Compound, Space group, Case, Functional, Remark, Formation energy [eV]
HfZrV4, F-43m, "neutral Hf vacancy, 24-atom cell, from the pure elements", PET-OMat-S (machine-learned potential), -, 3.22
monoclinic Cd₄MgSeTe₄, "Cm, monoclinic", "neutral krypton at an interstitial site (Krᵢ), 30-atom supercell, referenced to the pure elements", r2SCAN meta-GGA, -, 2.81
orthorhombic AlGeNi₄, "Pmc2₁, orthorhombic", "neutral nickel monovacancy (V_{Ni}) (next to 3 Al, 2 Ge and 8 Ni), 24-atom supercell, referenced to the pure elements", r2SCAN meta-GGA, -, 0.93
Sc4In2AlN7, C2/m, "neutral N vacancy (next to 2 Al, 2 In and 2 Sc), 42-atom cell, from the pure elements", PET-MAD-S 1.6 (machine-learned potential), -, 2.31
trigonal Al₂Si₂Yb, "P3̄m1, trigonal", "neutral aluminum monovacancy (V_{Al}), 30-atom supercell, referenced to the pure elements", DFT (PBEsol), -, 2.06
monoclinic CSi₇Sn₈, "Cm, monoclinic", "neutral hydrogen at an interstitial site (Hᵢ), 48-atom supercell, referenced to the pure elements", DFT-LDA, doubtful: it includes the strain energy of another functional's geometry, 1.53
Pt9ZnSn2, P4/mmm, "neutral Sn-on-Pt antisite (site 4 of 4), 24-atom cell, from the pure elements", PET-MAD-S 1.6 (machine-learned potential), -, 0.01
rhombohedral CCrNNb, "R3m, rhombohedral", "neutral niobium-on-chromium antisite (Nb_{Cr}), 28-atom supercell, referenced to the pure elements", HSE06 hybrid DFT, doubtful: it includes the strain energy of another functional's geometry, -0.41
tetragonal NbTiZn₂, "P4/mmm, tetragonal", "neutral titanium monovacancy (V_{Ti}), 32-atom supercell, referenced to the pure elements", HSE06 hybrid DFT, doubtful: it includes the strain energy of another functional's geometry, 2.66
orthorhombic N₄Nb₃Ta, "Amm2, orthorhombic", "neutral nitrogen monovacancy (V_{N}) (next to 4 Nb and 2 Ta), 24-atom supercell, referenced to the pure elements", LAK, doubtful: it includes the strain energy of another functional's geometry, 4.53
rhombohedral AgCuPt₂Sc₄, "R3̄m, rhombohedral", "neutral platinum monovacancy (V_{Pt}), 32-atom supercell, referenced to the pure elements", r2SCAN meta-GGA, -, 3.49
Ca4Bi6O13, Amm2, "neutral O vacancy (site 1 of 5), 46-atom cell, from the pure elements", r2SCAN+D3(BJ), -, 2.20